Calculated properties

We ran OFR2 on V_Sn^0 in hexagonal Sc5Sn3 (P6_3/mcm) (32-site supercell) and found that its N(E) within ~0.4 eV of EF is 0.838 states/eV per atom.

When cubic KLaO6Ta2 (Fm-3m) is calculated with GGA-PBEsol, the N(E) within ~0.4 eV of EF is 0.258 states/eV per atom, the Voigt–Reuss–Hill shear modulus is 82.98 GPa, the Hill-averaged Young's modulus is 220.0 GPa, the elastic stiffness coefficient c11 is 421.4 GPa, the elastic stiffness coefficient c12 is 104.3 GPa and the elastic stiffness coefficient c44 is 52.13 GPa.

When H_i^0 in orthorhombic B4CoFe4Ni3 (Amm2) (36-site supercell) is calculated with GGA-PBEsol, the N(E) within ~0.4 eV of EF is 0.871 states/eV per atom, the spin polarisation of the electronic states near the Fermi level is -23.92 %, the total spin magnetic moment of the cell is 22.87 Bohr magnetons and the largest on-site spin moment is 1.697 Bohr magnetons.

We ran HSE on Ti3Ga2O (P4132) and found that its N(E) within ~0.4 eV of EF is 0.254 states/eV per atom.

We ran HSE12s on Ba5InGa2 (Fmmm) and found that its N(E) within ~0.4 eV of EF is 0.967 states/eV per atom.

When Rh substituting for Si in FeSi2 (P4/mmm) (1 in 16) is calculated with revTPSS, the N(E) within ~0.4 eV of EF is 0.374 states/eV per atom.

When a neutral Ga vacancy in Co2Ga2Sn (P-3m1) (30-atom cell) is calculated with LDA, the N(E) within ~0.4 eV of EF is 0.833 states/eV per atom.

We ran r²SCAN on orthorhombic ordered La2PtPdAs0.5P1.5 (Imm2) and found that its N(E) within ~0.4 eV of EF is 0.328 states/eV per atom and its E_mix (ref. La2PtPdP2 and La2PtPdAs2, both P-6m2) is 3.847 meV per atom.

When Na_Ti in tetragonal CTi2 (I4_1/amd) (1 out of 16) is calculated with HSE, the N(E) within ~0.4 eV of EF is 0.407 states/eV per atom.

We ran optB88-vdW on Sc_i^0 in tetragonal P2Rh5Sc2 (P4/mmm) (36-site supercell) and found that its N(E) within ~0.4 eV of EF is 0.508 states/eV per atom.

We ran r²SCAN on tetragonal ordered Zr0.5Ti1.5Mn (P4/mmm) and found that its N(E) within ~0.4 eV of EF is 1.067 states/eV per atom.

When S substituting for N in Mn3SnN (Pm-3m) (1 in 7) is calculated with LDA, the N(E) within ~0.4 eV of EF is 1.013 states/eV per atom, the spin polarisation of the electronic states near the Fermi level is -21.43 %, the total spin magnetic moment of the cell is 15.45 Bohr magnetons and the largest on-site spin moment is 0.837 Bohr magnetons.

We ran r²SCAN on Fe substituting for Co in TaRuCoPt (Pmmm) (1 in 8) and found that its N(E) within ~0.4 eV of EF is 0.560 states/eV per atom, its spin polarisation of the electronic states near the Fermi level is -32.08 %, its total spin magnetic moment of the cell is 13.59 Bohr magnetons and its largest on-site spin moment is 2.790 Bohr magnetons.

We ran r²SCAN+SOC on Au_Ag (next to 2 Ag, 6 Al, 2 Mo and 2 Nb) in orthorhombic Ag2Al4MoNb (Pmm2) (1 out of 8) and found that its N(E) within ~0.4 eV of EF is 0.620 states/eV per atom.

When rhombohedral AgCu (R-3m) is calculated with LDA, the N(E) within ~0.4 eV of EF is 0.281 states/eV per atom.

When P_N (next to 5 Sc and 1 Ti) in tetragonal N3Sc2Ti (I4/mmm) (1 out of 15) is calculated with HISS, the N(E) within ~0.4 eV of EF is 0.158 states/eV per atom.

When V_Cr^0 in trirutile Cr2O6W (36-site supercell) is calculated with GGA-PBEsol (remark: not the ground state), the N(E) within ~0.4 eV of EF is 0.275 states/eV per atom, the spin polarisation of the electronic states near the Fermi level is 93.96 %, the total spin magnetic moment of the cell is 18 Bohr magnetons and the largest on-site spin moment is 2.282 Bohr magnetons.

When Mn_Sn in hexagonal La5OSn3 (P6_3/mcm) (1 out of 12) is calculated with HSE, the N(E) within ~0.4 eV of EF is 0.470 states/eV per atom, the total spin magnetic moment of the cell is 0.029 Bohr magnetons and the largest on-site spin moment is 4.278 Bohr magnetons.

When Zr substituting for Hf (site 2 of 2) in HfAs (R3m) (1 in 14) is calculated with HSE, the N(E) within ~0.4 eV of EF is 0.194 states/eV per atom.

When S substituting for I (2-fold site) in a sheet of PdTeI2 (6.25% S) is calculated with GGA-PBEsol, the N(E) within ~0.4 eV of EF is 0.355 states/eV per atom.

We ran GGA-PBEsol on Zn_Pt in monoclinic PPd3Pt (C2/m) (1 out of 6) and found that its N(E) within ~0.4 eV of EF is 0.425 states/eV per atom.

When Se substituting for Cd in CdO (Fm-3m) (1 in 16) is calculated with r²SCAN+rVV10, the N(E) within ~0.4 eV of EF is 0.066 states/eV per atom.

We ran optPBE-vdW on B substituting for N in Zr2ZnN (P63/mmc) (5.56% B) and found that its N(E) within ~0.4 eV of EF is 0.584 states/eV per atom.

We ran LDA on Si_P^0 in tetragonal NiP2Si (P-4m2) (32-site supercell) and found that its N(E) within ~0.4 eV of EF is 0.402 states/eV per atom.